| crystal | symmetry | system | theory | remark | result |
|---|---|---|---|---|---|
| wurtzite AlN | P63mc | Ga on Al's site next to Zn on Al's site, charge +1, spin 1, about Cs symmetry | HSE06 | - | net spin on all the Al atoms 0.00 electrons; net spin on all the Ga atoms 0.00 electrons; net spin on all the N atoms 1.90 electrons; net spin on all the Zn atoms 0.10 electrons |
| bare molybdenum (110) substrate | - | band of the C-N stretch of NH bonded to C and two Mo (mixed with the bend of CH bonded to two C and two Mo; one mode per cell) at the reacting site after the step aniline → NHPh* + H* (aniline dissociates at a bond to H), 1.1 nm² cell | rev-vdW-DF2 | the product may have lower forms | mean length of the stretching bonds 1.412 Å |
| amorphous hydrogenated silicon-rich nitride (SiN:H) with 13 atomic percent hydrogen (simulation cell Si52N56H16) | - | reaction Si-H + H2 → Si-H + H2 of one molecule with one Si-H bond, at one 1.48 Å bond picked for a low product, with the attacked Si bonded to 2 H and 2 N, and the leaving H to 1 Si | transition-state theory on r²SCAN+rVV10 | not checked against measurements; the glass is a bond-switching model; other bonds change too; no tunnelling or back reaction | log10 of the prefactor in s⁻¹ (including the zero-point term, 25 °C) 12.2; log10 of the rate constant in s⁻¹ (once the molecule is beside the bond, 400 °C) -7.1; log10 of the rate per bond in s⁻¹ (in equilibrium with the gas at 1 bar, 400 °C) -12.3; log10 of the prefactor in s⁻¹ (including the zero-point term, 400 °C) 11.7; log10 of the rate constant in s⁻¹ (once the molecule is beside the bond, 900 °C) 0.7; log10 of the rate per bond in s⁻¹ (in equilibrium with the gas at 1 bar, 900 °C) -4.3 |
| cubic CoSi2 | Fm-3m, cubic | brittle cleavage along a (111) sheet of Mn solutes occupying Co lattice sites, fluorite-type structure, 2.05 Mn per nm² or 1 per 4 primitive cells of the plane, neutral cell, cut between atomic planes 1.53 Å apart, with Si outermost on both sides | RPBE on rescaled r²SCAN geometries | not checked against measurements | change in the rigid work of separation per Mn atom (from the pure crystal's) -0.24 eV; peak traction (in rigid separation, estimated at r2SCAN's peak opening) 24.9 GPa; relative change in the peak traction (from the pure crystal's, estimated at r2SCAN's peak opening) -1.2 % |
| amorphous gallium-zinc oxide (5:1 Ga:Zn) | - | Ga atom (neighbours O at 1.83, 1.87 and 1.89 Å; H at 1.56 Å; nearest metal Ga at 3.01 Å; 1.56 Å from the defect) at an O vacancy with one H 3.9 Å away (charge +1; as H on metal; the missing O was bonded to 3 Ga; the metals nearest to the vacant site are Ga at 1.8 Å, Ga at 2.1 Å, Ga at 2.4 Å, Ga at 2.9 Å and Ga at 3.2 Å) | HSE06 ΔSCF on r²SCAN geometries | not checked against measurements; a learned potential made the glass; without the cell's charged background, about 0.2 eV higher per unit of positive charge | core-level Ga 2p binding-energy shift (relative to its element's mean in the defect-free film) 0.02 eV |
| amorphous indium-zinc oxide (1:2 In:Zn) | - | O atom (bonded to 1 In and 3 Zn; 3.24 Å from the defect) at an O vacancy (charge +2; the missing O was bonded to 1 In and 3 Zn; nearest metals Zn at 1.8 Å, In at 2.5 Å, Zn at 2.5 Å, Zn at 2.6 Å and In at 3.3 Å) | r²SCAN | not checked against measurements; a learned potential made the glass; includes a lasting rearrangement of the glass; without the cell's charged background, about 0.2 eV higher per unit of positive charge; with the core hole its sign may differ | initial-state O 1s binding-energy shift (relative to its element's mean in the defect-free film) 0.32 eV; initial-state O 1s binding-energy shift (relative to the same atom without the defect) -0.07 eV |
| the reaction Ta((CH3)3CN)(N(CH3)2)(NH2)* → Ta((CH3)3CN)(HN(CH3)2)(NH)* on N-terminated ε-TaN(10-11) | - | - | harmonic transition-state theory on optB88-vdW//rev-vdW-DF2 | the same calculation in rev-vdW-DF2 missed its lab check on barriers | log10 of the forward rate constant in s⁻¹ (200 °C) -2.4; log10 of the forward rate constant in s⁻¹ (300 °C) 0.3; log10 of the forward rate constant in s⁻¹ (400 °C) 2.1; log10 of the backward rate constant in s⁻¹ (300 °C) 1.4 |
| SrF2 (bulk) | Fm-3m | etch reaction SrF2(s) + HCOOH(g) → SrF(HCOO)(g) + HF(g) | RPBE//r²SCAN+rVV10 | only r2SCAN+rVV10 has a lab check's verdict | overall reaction energy per atom removed 3.01 eV |